clean NiAl(110), Mo atom (bonded to 6 C) of intact adsorbed Mo(CO)6, surface concentration Γ = 1.08 nm⁻² | PBEsol ΔSCF on r2SCAN+rVV10 geometries (remark: not checked against measurements; at best metastable, as a reacted form is lower; less sure for a transition metal in a compound) | core-level Mo 3d5/2 binding-energy shift (relative to Mo bonded to 6 C in gaseous hexacarbonylmolybdenum, after adding the adsorbate-free surface's work function) -1.46 eV